Simulation summary

Calculations on TiMo2Si2C5 (R3m) with r2SCAN yield a density of states within about 0.4 eV of the Fermi level of 0.367 states/eV per atom.